Calculated properties

With WC, we obtain for the (110) AuGa2LaPt surface in P4/nmm, #129 (4.4 Å film) a WF of 3.1 eV.
Calculations on the (0001) Pd2Sn3 surface in P6_3/mmc, #194 (13.0 Å film) with WC yield a WF of 4.1 eV.
Calculations on the (10-10) surface of MgScGa in P63/mmc (8.2 Å film) with r2SCAN+SOC yield a WF of 3.8 eV.
Calculations on v_Te⁰ in a sheet of Se3TeZr2 (36-atom cell) with PBEsol (remark: doubtful) yield a WF of 4.9 eV.
Calculations on the (110) surface of ScTe (scandium monotelluride) in P4/nmm, #129 (5.6 Å film) with HSE06 yield a WF of 3.7 eV.
Calculations on the (11-20) PdScSi surface in P-6m2, #187 (6.3 Å film) with HSE06 (remark: doubtful: the cells may differ in a second way, such as a distortion that only some of them made, so their differences needn't come from the stated change) yield a WF of 4.1 eV.
With optPBE-vdW, we obtain for the (001) ScSiTi surface in P4/nmm, #129 (21.5 Å film) a WF of 3.4 eV.
With r2SCAN, we obtain for a (100) film of TiVAl2 (about 8 Å thick ({110} on the underlying tetragonal axes), with Ga for the outermost Al) a WF of 4.2 eV.
Calculations on the (110) AuPdZr4 surface in P4/mmm, #123 (9.3 Å film) with vdW-DF3-opt2 yield a WF of 4.0 eV.
Calculations on the (100) Ge2Pd2Pt surface in Cmc2_1, #36 (7.6 Å film) with HSE06 yield a WF of 4.8 eV.
Calculations on a (10-11) surface slab of MgB2 (magnesium diboride) (about 11 Å thick, with Sc for the outermost Mg) with r2SCAN yield a WF of 3.7 eV.
Calculations on the (010) surface of Ta4NbGe3 in I4/mcm (10.1 Å film) with r2SCAN yield a WF of 4.5 eV.
Calculations on the (100) surface of PtAg2 in P2/m (13.8 Å film) with PBEsol yield a WF of 4.9 eV.
Calculations on the (100) Pd3Ta surface in Pmmn, #59 (11.3 Å film) with rev-vdW-DF2 yield a WF of 5.0 eV.
With HSE06, we obtain for the (11-20) surface of Y2PTe in R-3m (8.1 Å film) a WF of 3.2 eV.
With PBEsol, we obtain for the (100) surface of Ag2H2F5 in Immm (5.3 Å film) a WF of 6.9 eV.
With BLYP, we obtain for the (11-20) BiO6Ru2 surface in P-31m, #162 (10.4 Å film) a WF of 5.0 eV.
Calculations on the (110) AlTaTiW surface in P4mm, #99 (9.2 Å film) with PBEsol yield a WF of 4.9 eV.
Calculations on the (010) MoTa3 surface in P2_1/m, #11 (6.9 Å film) with HSE06 yield a WF of 4.9 eV.
With PBEsol, we obtain for the (010) BaIr2Sn2 surface in Fddd, #70 (5.8 Å film) a WF of 3.7 eV.
Calculations on the (001) surface of VMo2 in C2/m (13.1 Å film) with HSE06 yield a WF of 4.6 eV.
With PBEsol, we obtain for the (010) KO5RuSr2 surface in Immm, #71 (6.1 Å film) (remark: not the ground state) a WF of 3.8 eV.
With HSE06, we obtain for the (10-10) surface of LaPtPdIn in P63mc (4.0 Å film) a WF of 3.2 eV.
Calculations on Sn_Sb (site 4 of 6) in a sheet of SSb2SeTe (1 in 18) with LDA (remark: doubtful: the cells may differ in a second way, such as a distortion that only some of them made, so their differences needn't come from the stated change) yield a WF of 5.2 eV.
With LDA, we obtain for the (010) surface of MgRhSi2 in Cmcm (13.4 Å film) a WF of 3.9 eV.
With PBEsol, we obtain for the (110) NZr4 surface in Cmce, #64 (5.6 Å film) a WF of 3.4 eV.
Calculations on a (100) film of Pd5Ni7 (about 12 Å thick ({10-12} on the underlying hexagonal axes)) with PBEsol yield a WF of 5.1 eV.
Calculations on the (110) In2Pd8Zn surface in C2/m, #12 (7.8 Å film) with PBEsol yield a WF of 4.6 eV.
With v2-sregTM, we obtain for the (10-10) La3NiSn surface in P6_3/mmc, #194 (19.2 Å film) a WF of 3.1 eV.
With v2-sregTM, we obtain for the (010) surface of Y2FeC2 in C2/m (10.0 Å film) a WF of 3.5 eV.
Calculations on the (110) half-Heusler GeIrTa surface (10.5 Å film) with r2SCAN+D3(BJ) yield a WF of 4.4 eV.
With HLE17, we obtain for the (10-11) Cu2Hf surface in P6/mmm, #191 (20.1 Å film) a WF of 4.5 eV.